First-principles data

(001) YScInN3 surface (P4/nmm), t_film = 13.9 Å
functional: hybrid DFT (HSE06)
mean nearest-neighbor separation: 2.244 Å
film thickness t from the outermost nuclear positions: 11.34 Å
min. internuclear distance: 2.164 Å

Y2CoS2Te2O14 (P-1), Hf on the Y site, substituted fraction x = 1/4
functional: DFT-PBEsol
net spin magnetisation per cell: 5 μ_B
largest atomic spin magnetic moment: 2.364 μ_B

antiperovskite Ca3SnO, Sb on the Sn site, substituted fraction x = 1/8
functional: DFT (r2SCAN)
computed energy gap between occupied and unoccupied states: 0.000 eV

TiHg (P4/mmm)
functional: DFT (r2SCAN)
near-Fermi-level density of states (DOS, window half-width ≈ 0.2 eV): 0.620 states/eV per atom
mean Fermi velocity ⟨vF⟩: 4.945 10⁵ m/s
spin polarization near the Fermi level: 27.50 %
largest atomic spin magnetic moment: 1.028 μ_B

PuH3 (P63/mmc), Hf substituting for Pu, 1 in 6
functional: PBEsol+SOC
remark: not the ground state
near-Fermi-level density of states (DOS, window half-width ≈ 0.4 eV): 0.969 states/eV per atom
net spin magnetisation per cell: 22.95 μ_B
largest atomic spin magnetic moment: 4.519 μ_B
maximum on-site orbital magnetic moment (absolute value): 2.599 μ_B

TaMo4S10 (Cm), isolated sheet, 2-layer
functional: r2SCAN+D3(BJ)
energy of cleavage: 0.50 J/m^2

(100) GaAl2N3 surface (I-4m2), t_film = 9.4 Å
functional: DFT (r2SCAN)
E_surf: 2.35 J/m^2

Cd7HgS7Se (R3m), neutral Se-on-S antisite (site 6 of 7), 48-atom cell
functional: DFT-PBEsol
computed energy gap between occupied and unoccupied states: 0.155 eV

(100) Sr2NiO3Cl surface (P4/nmm), t_film = 7.6 Å
functional: DFT (r2SCAN)
E_surf: 0.86 J/m^2

(110) Ca5Ga surface (P4/mmm), t_film = 7.9 Å
functional: DFT (r2SCAN)
mean nearest-neighbor separation: 3.482 Å
film thickness t from the outermost nuclear positions: 5.452 Å
min. internuclear distance: 3.142 Å

HfTi5N6 (P4/mmm), O on the N site (site 3 of 4), substituted fraction x = 1/24
functional: HSE03
near-Fermi-level density of states (DOS, window half-width ≈ 0.4 eV): 0.343 states/eV per atom

TiPd4Al3 (R-3m), (11-20) surface, 6.5 Å film
functional: HSE12
electron work function: 4.65 eV